substitutional Al_Sc at the coincidence boundary between Al3Sc (111) and N-terminated wz-AlN (000-1), 4:13 surface-cell coincidence at 13.9° rotation, AlN strained by 3.2% and 3.2%, one antisite atom per 1.16 nm² by RPBE (remark: not checked against measurements; an idealized interface, with no sites tried inside the AlN) -> segregation energy at the most stable site, relative to a substitutional site in bulk Al3Sc (negative = favorable segregation) -1.43 eV